Simulation summary

AgGa5S8 (P-42m) by r²SCAN → computed band gap 1.66 eV
CsLa₂CuSe₄ (Cmcm) by r²SCAN → computed band gap 1.23 eV